DFT results

DFT-r2SCAN run on AuAl2 (space group Fm-3m), Ar trapped at a vacancy of Au, Ar next to 8 Al finished: Bader charge on Ar = -0.23 e, Ar Bader volume = 21.9 Å^3
r²SCAN+rVV10 run on non-crystalline GeO₂, one Ar atom, at one cell's bottleneck, in a ring of 7 Ge and 7 O atoms, centred 1.51 Å from the nearest atom of the undisturbed glass, closest contact Ar to O 2.69 Å, at the transition state (remark: a learned potential made the glass) finished: Bader charge on Ar = -0.01 e, maximum displacement magnitude among the glass matrix atoms = 1.45 angstrom, distortion energy of the glass matrix = 1.22 eV